According to DFT-HSE06, the N_O-N_O associate in alpha-quartz germanium(IV) oxide (remark: the host may rearrange around N_O–N_O(+2); shallow levels aren't counted) has a max. stable charge state of 2 e.